First-principles data

Crystal  Space group  Functional  Remark  Total Fermi surface area, summed over both spins [Å⁻²]  v$_F$ (Fermi-surface average) [×10⁵ m/s]  g(E$_F$), electronic density of states per atom at the Fermi level [states/(eV atom)]
MoPt2-type WPt$_2$  -  r2SCAN + SOC  not checked against measurements  32.6  6.28  0.569
LaCu$_2$Si$_2$  I4/mmm  hybrid DFT (HSE06)  not checked against measurements  20.1  9.26  0.242